First-principles data

homogeneous gas-phase silylation step NbBr5 + Si2H6 → Nb(SiH3)Br4 + SiH3Br | PBE0-D3(BJ)//ωB97X-D3(BJ) (remark: not checked against measurements) | Δ_rH(298 K) 6.8 kJ/mol
gas-phase reaction SbH2(OH) → SbH + H2O | CCSD(T)//PBE0-D3(BJ) (remark: not checked against measurements) | ΔH_rxn at 298 K 78.8 kJ/mol
gas-phase reaction Zr(NHMe)(NMe2)3 → ZrH(NMe2)3 + HN=CH2 | ωB97M-V//PBE0-D3(BJ) (remark: not checked against measurements) | ΔH_rxn at 298 K 192.8 kJ/mol | Gibbs free energy of reaction at 298 K and 1 bar 150 kJ/mol | Gibbs free energy of reaction at 500 K and 1 bar 119 kJ/mol | Gibbs free energy of reaction at 700 K and 1 bar 87 kJ/mol
gas-phase reaction FeCp2 + H2O → FeCp(OH) + CpH | PBE0-D3(BJ) (remark: not checked against measurements) | ΔH_rxn at 298 K 101.3 kJ/mol | reaction entropy ΔS_r (298 K, 1 bar) 97 J/(mol K)
the gas-phase reaction MoO2HF → MoO2 + HF | ωB97M-V//PBE0-D3(BJ) (remark: not checked against measurements) | ΔH_rxn at 298 K 302.7 kJ/mol | Gibbs free energy of reaction at 298 K and 1 bar 259 kJ/mol | Gibbs free energy of reaction at 500 K and 1 bar 229 kJ/mol | Gibbs free energy of reaction at 700 K and 1 bar 200 kJ/mol
gas-phase reaction Sc(Me-amd)Cp2 → Sc(CH3NC(CH3)NCH2)Cp2 + H, Me-amd: N,N'-dimethylacetamidinate | RPBE//PBE0-D3(BJ) (remark: not checked against measurements) | Δ_rH(298 K) 323.0 kJ/mol
gas-phase reaction TiCp(OMe)3 + H2 → TiH(OMe)3 + CpH | PBE0-D3(BJ) (remark: not checked against measurements) | ΔH_rxn at 298 K 133.4 kJ/mol | reaction entropy ΔS_r (298 K, 1 bar) 71 J/(mol K)
gas-phase reaction CH2CCHC(CH2)OH → CH2CCHCCH + H2O | r2SCAN-D4//PBE0-D3(BJ) (remark: not checked against measurements) | Δ_rH(298 K) 149.3 kJ/mol
gas-phase oxidative addition Ru(chd)(CO)2 + H2 → RuH2(chd)(CO)2, chd: 1,3-cyclohexadiene | ωB97M-V//ωB97X-D3(BJ) (remark: this method missed its lab check on transition metals' reaction enthalpies; a species has a lower, rearranged form; the path may end in a higher isomer of the product) | Δ_rH(298 K) -57.6 kJ/mol | reaction free energy ΔG at 100 °C and 1 bar -13.4 kJ/mol | reaction free energy ΔG at 200 °C and 1 bar -1.2 kJ/mol | reaction free energy ΔG at 300 °C and 1 bar 11.1 kJ/mol | reaction free energy ΔG at 400 °C and 1 bar 23.5 kJ/mol
gas-phase reaction SnH3(OMe) → SnH2 + MeOH | r2SCAN-D4//PBE0-D3(BJ) (remark: not checked against measurements) | ΔH_rxn at 298 K 103.6 kJ/mol
bimolecular gas-phase exchange MoO2Cl2 + AlH3 → MoH(O)2Cl + AlH2Cl | PW6B95-D3(BJ)//ωB97X-D3(BJ) (remark: not checked against measurements) | Δ_rH(298 K) -33.3 kJ/mol
gas-phase reaction BH3 + NH3 → BH2(NH2) + H2 | PBE0-D3(BJ) (remark: not checked against measurements) | ΔH_rxn at 298 K -140.4 kJ/mol | reaction entropy ΔS_r (298 K, 1 bar) -22 J/(mol K)
gas-phase reaction W(OtBu)5 → W(OH)(OtBu)4 + Me2C=CH2 | ωB97M(2)//PBE0-D3(BJ) (remark: not checked against measurements) | ΔH_rxn at 298 K 53.5 kJ/mol
gas-phase ligand exchange MoH2Cp2 + Al(CH3)2Cl → MoHCp2Cl + AlH(CH3)2 | PW6B95-D3(BJ)//ωB97X-D3(BJ) (remark: not checked against measurements) | Δ_rH(298 K) 107.0 kJ/mol
gas-phase reaction CH3CH(CH3)NCCHNC(CH3)CH3 → CH3C(CH3)NCHCN + CH3CHCH3 | RPBE//PBE0-D3(BJ) (remark: not checked against measurements) | Δ_rH(298 K) 146.8 kJ/mol
gas-phase reaction SiH3Et → SiH4 + C2H4 | r2SCAN-D4//PBE0-D3(BJ) (remark: not checked against measurements) | ΔH_rxn at 298 K 128.9 kJ/mol
gas-phase abstraction pathway from Hf(CH3O)4 + H to Hf(CH3O)3(HCHO) + H2 | r2SCAN-D4//ωB97X-D3(BJ) (remark: the same calculation in ωB97M-V missed its lab check on transition metals' reaction enthalpies) | Δ_rH(298 K) -55.8 kJ/mol
gas-phase protolysis Nb((CH3)3CN)(N(CH3)2)3 + HCOOH → Nb((CH3)3CN)(N(CH3)2)2(HCOO) + HN(CH3)2 | ωB97M-V//ωB97X-D3(BJ) (remark: this method missed its lab check on transition metals' reaction enthalpies) | Δ_rH(298 K) -88.2 kJ/mol | reaction free energy ΔG at 100 °C and 1 bar -88.2 kJ/mol | reaction free energy ΔG at 200 °C and 1 bar -88.4 kJ/mol | reaction free energy ΔG at 300 °C and 1 bar -88.6 kJ/mol | reaction free energy ΔG at 400 °C and 1 bar -88.8 kJ/mol
gas-phase reaction B(NEt2)3 + H2O → B(NEt2)2(OH) + HNEt2 | ωB97M(2)//PBE0-D3(BJ) (remark: not checked against measurements) | ΔH_rxn at 298 K -30.1 kJ/mol
vapor-phase SiH2 insertion into a bond of TaCl5 producing Ta(SiH2Cl)Cl4 | r2SCAN-D4//ωB97X-D3(BJ) (remark: the same calculation in ωB97M-V missed its lab check on transition metals' reaction enthalpies; the bond is only partly broken in the product) | Δ_rH(298 K) -210.9 kJ/mol
gas-phase ligand exchange RuCp2 + AlCl3 → RuCpCl + AlCpCl2 | PW6B95-D3(BJ)//ωB97X-D3(BJ) (remark: not checked against measurements) | Δ_rH(298 K) 236.5 kJ/mol
gas-phase reaction GeBr4 + H2O → GeBr3(OH) + HBr | r2SCAN-D4//PBE0-D3(BJ) (remark: not checked against measurements) | ΔH_rxn at 298 K 33.4 kJ/mol
gas-phase reaction IrCp(CO)2 + H2 → IrH(CO)2 + CpH | ωB97M-V//PBE0-D3(BJ) (remark: not checked against measurements) | ΔH_rxn at 298 K 210.3 kJ/mol | Gibbs free energy of reaction at 298 K and 1 bar 190 kJ/mol | Gibbs free energy of reaction at 500 K and 1 bar 176 kJ/mol | Gibbs free energy of reaction at 700 K and 1 bar 164 kJ/mol
gas-phase reaction Sc(Me-amd)3 → Sc(CH3NC(CH3)NCH2)(Me-amd)2 + H, Me-amd: N,N'-dimethylacetamidinate | RPBE//PBE0-D3(BJ) (remark: not checked against measurements) | Δ_rH(298 K) 324.2 kJ/mol